1. RhCuIn3 (I4mm): r2SCAN mass per unit volume 9.120 g/cm3, average nearest-neighbor distance ⟨dNN⟩ 2.789 Å, length of lattice vector a 3.195 Å, unit-cell edge length c 18.23 Å, average nearest-neighbor distance at the 10-coordinate In site 3.002 Å
2. Mo4Au3O12 (Im-3), -2% biaxial strain in the (001) plane: r2SCAN mass per unit volume 8.794 g/cm3, average nearest-neighbor distance ⟨dNN⟩ 1.996 Å, minimum distance from Au to its nearest neighbors 2.230 Å, longest Au bond length in the first coordination shell 2.269 Å, strain perpendicular to the (001) plane 1.274 %
3. YFeO3 (yttrium iron oxide) (#167): LDA calculated VBM–CBM gap 0.00 eV [experimental value: YFeO3 (Pnma): band gap 2.6 eV (n-type electrode)]
4. pyrochlore Ca2Ta2O7, under biaxial strain of +1% in the (001) plane: PBEsol calculated direct band gap 2.328 eV
5. Co-Cu-Al compound Co2Cu4Al (#160): EAM (force field) volume per atom 12.2 Å³/atom
6. Ca3MgO12 (calcium magnesium oxide) (#5): r2SCAN reflectance at 589 nm 8.706 %, real part of the complex refractive index at 589 nm 1.837, extinction coefficient k at 589 nm 0.000, real part of the complex refractive index at 193 nm 1.833, extinction coefficient k at 193 nm 0.443
7. PdSiSe3 (#12): r2SCAN+rVV10 orientationally averaged effective hole mass (harmonic average) 1.084 m_0
8. GaAsO4 (P21/c), on the lattice of ScAsO4: r2SCAN conduction-band effective mass 0.18 m_0